Calculated properties

At the DFT-r2SCAN level, oxygen vacancy (V_O) close to the interface between amorphous HfO2 and amorphous SiO2 (1.2 Å deep in a-HfO2, measured from interface 1) (remark: one site in one model; a nearby site is lower; a lower state of another sort isn't counted; a lower structure may be missing; the same calculation in HSE06 missed its lab check) shows a +2/0 trap level above the valence band edge of amorphous HfO2 of 3.01 eV.
At the DFT-HSE06 level, interstitial H near the interface of amorphous HfO2 on amorphous Al2O3 (0.8 Å into the amorphous Al2O3 from interface 2, bonded to 1 O at charge +1, bonded to 2 Hf at charge -1) (remark: one site in one model; a metastable level; the H stays a proton, with its electrons on the stack's own atoms; not converged with the cell's size; a charge may be bound only by the small cell; this method missed its lab check) shows a 0/-1 trap level above the valence band edge of amorphous HfO2 of 1.78 eV, an EC − Et (0/-1, a-HfO2) of 3.77 eV, a 0/-1 trap level above the valence band edge of amorphous Al2O3 of 1.57 eV and an EC − Et (0/-1, a-Al2O3) of 3.87 eV.